DFT results

compound & symmetry & theory & field gradient Vzz (Mg) [×10²¹ V/m²] & field gradient's asymmetry (Mg) & quadrupole coupling size (Mg) [MHz] & highest NQR line (Mg) [MHz] & field gradient Vzz (Sb) [×10²¹ V/m²] & field gradient's asymmetry (Sb) \\
\hline
orthorhombic Sr$_{2}$MgSbAs & Cmc2$_{1}$ & r²SCAN+rVV10 & -0.96 & 0.58 & 4.61 & 1.31 & -12.1 & 0.72 \\